DFT results

* zinc blende SiGe, +1.5% biaxial strain in the (001) plane, other dimensions held: DFT-PBEsol E_strain 5.296 meV per atom, average of the two in-plane principal stresses (tension taken as positive) 2.672 GPa
* La1 O8 Si2 Ta1 in I-4m2, No. 119: DFT-PBEsol calculated energy gap 3.0 eV